First-principles data

When wurtzite-phase bulk Zn0.67Mg0.33O (ordered alloy with zigzag chains of the rarer cation, stress-free) is calculated with r²SCAN+rVV10 (remark: not checked against measurements), the spontaneous polarization normal to (0001) (counted from the layered hexagonal structure) is 82.8 μC/cm².
We ran r²SCAN+rVV10 on wurtzite-phase bulk Al0.67Sc0.33N (ordered alloy with zigzag chains of the rarer cation, stress-free) (remark: not checked against measurements) and found that its spontaneous polarization normal to (0001) (counted from the layered hexagonal structure) is 106.3 μC/cm².